First-principles data

r2SCAN+rVV10 run on NaLiAc2O2Te2 (P4/nmm) finished: magnetic moment = 0.00 μB/atom
r2SCANh run on BiSb31O48 (P1) finished: magnetic moment = 0.00 μB/atom
DFT (r2SCAN) run on BaCa9Ir20 (R-3m) (remark: the magnetic order is undecided) finished: magnetic moment = 0.04 μB/atom
hybrid DFT (HSE06) run on KBaSrYTi₄O₁₂ (Pmm2) finished: magnetic moment = 0.00 μB/atom
r2SCAN+rVV10 run on MgHg₁₀TcTe₄S₈ (P1) finished: magnetic moment = 0.00 μB/atom
DFT (r2SCAN) run on VPtAl (F-43m) finished: magnetic moment = 0.00 μB/atom
DFT (r2SCAN) run on Mo2GaN (Cmcm) finished: magnetic moment = 0.00 μB/atom
DFT (r2SCAN) run on La₂Mg₂Zn₂HfWO₁₂ (P2/c) finished: magnetic moment = 0.00 μB/atom
r2SCAN+rVV10 run on Rb₃Ga₂AlTe₆ (C2/c) finished: magnetic moment = 0.00 μB/atom
DFT (r2SCAN) run on KPd₄Se₂Cl₄ (P4̄2m) finished: magnetic moment = 0.00 μB/atom
DFT (r2SCAN) run on Sc₄NbC₄ (C2/m) (remark: the magnetic order is undecided) finished: magnetic moment = 0.11 μB/atom
DFT (r2SCAN) run on CdHPO3 (R-3) finished: magnetic moment = 0.00 μB/atom
DFT (r2SCAN) run on Se8O15 (C2) finished: magnetic moment = 0.00 μB/atom
DFT (r2SCAN) run on SrCe₂O₄ (Cmcm) (remark: the magnetic order is undecided) finished: magnetic moment = 0.28 μB/atom
DFT (r2SCAN) run on Hf₂W₃N₆ (P6₃/mcm) finished: magnetic moment = 0.00 μB/atom
DFT (PBEsol) run on NiTi₃S₆ (R3m) finished: magnetic moment = 0.00 μB/atom
DFT (r2SCAN) run on Sc2ZrCo (Pnma) finished: magnetic moment = 0.00 μB/atom
DFT (r2SCAN) run on Ni₂In₂Ga (P3̄m1) finished: magnetic moment = 0.00 μB/atom
DFT (r2SCAN) run on CdCl2-type NiI₂ finished: magnetic moment = 0.00 μB/atom
r2SCAN+rVV10 run on TeO₃ (Im3̄) finished: magnetic moment = 0.00 μB/atom
hybrid DFT (HSE06) run on GaTi₂(PO₄)₃ (R3̄c) finished: magnetic moment = 0.00 μB/atom
DFT (r2SCAN) run on PdAu₁₉Tl₉PbAs₄P₁₆ (Pm) finished: magnetic moment = 0.00 μB/atom
DFT (r2SCAN) run on Pa₂CuAu₃ (P6/mmm) (remark: the magnetic order is undecided) finished: magnetic moment = 0.00 μB/atom
DFT (r2SCAN) run on MgAl2O4 (Cm) finished: magnetic moment = 0.00 μB/atom